Co–Y pair (neutral atoms, isolated), μ < 0 if Y is δ−, lowest-energy electronic solution found by scalar-relativistic r²SCAN => dipole moment (0.25 Å apart) 7.15 D, dipole moment (0.3 Å apart) 4.46 D, dipole moment (0.35 Å apart) 4.19 D, dipole moment (0.4 Å apart) 3.11 D, dipole moment (0.45 Å apart) 1.74 D, dipole moment (0.5 Å apart) 0.95 D
interstitial H in amorphous In-Ga-Zn oxide (In:Ga:Zn = 4:2:3), 168-atom sample no. 4, Fermi level at the conduction band minimum, against ½H2 by HISS (remark: a learned potential made the glass; not checked against measurements) => formation energy at the most stable site (charge +1) -1.22 eV, formation energy at the most stable site (charge -1, counting only the hydride at -1) 0.25 eV
vapor-phase ligand metathesis of MoF$_{6}$ with SiH$_{2}$Cl$_{2}$ giving MoClF$_{5}$ and SiH$_{2}$ClF by transition-state theory with Eckart tunneling on ωB97M-V//ωB97X-D3(BJ) (remark: not checked against measurements) => log10 of the reaction probability per collision (100 °C, high-pressure limit) -20.0, log10 of the reaction probability per collision (200 °C, high-pressure limit) -17.0, log10 of the reaction probability per collision (300 °C, high-pressure limit) -14.9, log10 of the reaction probability per collision (400 °C, high-pressure limit) -13.5
interstitial H in amorphous In-Si oxide (In:Si = 5:1), charge +1, as a hydroxyl whose O is bonded to In at 2.12 Å, In at 2.26 Å, In at 2.52 Å, with the next O 1.88 Å from H by DFT-r2SCAN (remark: a learned potential made the glass; this method's wavenumbers just missed their lab check) => harmonic O-H stretch wavenumber 3432 cm-1, O-H bond length 0.979 Å, Bader charge of H 0.59 e
amorphous In-Ga-Zn oxide (In:Ga:Zn = 1:1:2), Zn atom (bonded to 4 O; 3.19 Å from the defect) at interstitial H (charge -1; as H on metal; nearest metals Ga at 1.6 Å, Ga at 2.4 Å, In at 2.4 Å, Zn at 2.5 Å and Zn at 3.2 Å) by HSE06 on r²SCAN geometries (remark: such values missed their lab check; a learned potential made the glass; usually not the lowest form at this charge) => quadrupole coupling C_Q of ⁶⁷Zn 21.8 MHz
reaction CH$_{3}$C(CH$_{3}$)N* + O* → CH$_{3}$C(CH$_{2}$)N* + OH* on the Mo(110) surface by optB88-vdW//rev-vdW-DF2 (remark: the same calculation in rev-vdW-DF2 missed its lab check) => activation barrier from the separately adsorbed reactants 1.36 eV
Ti$_{2}$N (space group P4$_{2}$/mnm, #136), Ta diffusion via vacancies, substituting for Ti, as a complex with a vacant Ti site by DFT-r2SCAN => magnetic moment of Ta (in the lowest state) 0.0 μB, relaxation volume (in the lowest state) -1.4 Å³, shortest Ta-N distance (in the lowest state) 2.10 Å
Ge-doped monoclinic ZrO$_{2}$ (P21/c) with 6.25% of cation sites substituted, in-plane cell vectors of the polar phase's (001) plane scaled by +2% biaxial strain, own orientation of lowest energy, one special quasi-random Zr$_{30}$Ge$_{2}$O$_{64}$ cell by DFT (LDA) (remark: not checked against measurements) => energy relative to the polar Pca21 film -63.5 meV per formula unit
indium gallium oxide (amorphous, 1 In per 5 Ga), O atom (neighbours Ga at 1.90 Å (which has 5 O), In at 2.12 Å (5 O), In at 2.13 Å (6 O); 2.76 Å from the defect) at an O vacancy holding one H (charge +1; as H on metal; the missing O was bonded to 1 In and 2 Ga; nearest metals Ga at 1.8 Å, In at 2.2 Å, Ga at 2.3 Å, Ga at 3.4 Å and Ga at 3.7 Å) by HSE06 on r²SCAN geometries (remark: such values missed their lab check; a learned potential made the glass) => quadrupole coupling C_Q of ¹⁷O 3.55 MHz, field-gradient asymmetry η 0.76
H–Sb pair (neutral atoms, isolated), in the lowest electronic state located by scalar-relativistic r²SCAN => highest occupied orbital energy (0.25 Å apart) -5.82 eV, highest occupied orbital energy (0.3 Å apart) -5.92 eV, highest occupied orbital energy (0.35 Å apart) -5.96 eV, highest occupied orbital energy (0.4 Å apart) -5.97 eV, highest occupied orbital energy (0.45 Å apart) -5.96 eV, highest occupied orbital energy (0.5 Å apart) -5.97 eV
a free-standing (100) film of 12 cation layers cut from tetragonal (P42/nmc) Hf0.5Zr0.5O2, indexed on a 3.6 × 3.6 × 5.2 Å cell, Hf and Zr in alternate planes, bare by r²SCAN+rVV10 (remark: the same calculation in HSE06 missed its lab check; it may have no barrier to the lower form; only metastable; the k-mesh can miss a band edge) => ionisation energy (from the bulk band edge, face with the higher vacuum level) 7.05 eV, ionisation energy (from the bulk band edge, face with the lower vacuum level) 6.21 eV
indium and tantalum co-doped ZrO$_{2}$, antipolar orthorhombic phase (Pbca), at 6.25% and 6.25% of cation sites, respectively, cell and ions relaxed to zero stress, single Zr$_{28}$In$_{2}$Ta$_{2}$O$_{64}$ SQS cell by DFT (LDA) (remark: not checked against measurements) => energy relative to the polar Pca21 phase -12.1 meV per formula unit